Calculated properties

DD-RSH-CAM run on 4H-SiC, Mo incorporated on the C sublattice (MoC), lattice site of multiplicity 2 and Wyckoff letter b, bonded to 4 Si, bond lengths averaging 1.88 Å finished: full width at half maximum of the emission band at 300 K for hole capture at charge 0 = 0.37 eV